{"compound": "Si", "system": "magnesium at a substitutional site (MgSi), in its lowest form at each charge", "method": "HSE06 hybrid DFT", "(−/2−) CTL above the VBM [eV]": 0.79, "rate of change with pressure of ET − EV for the (-1/-2) level [meV/GPa]": -3, "pressure dependence of the (-1/-2) level depth below EC, d(EC − ET)/dP [meV/GPa]": -15}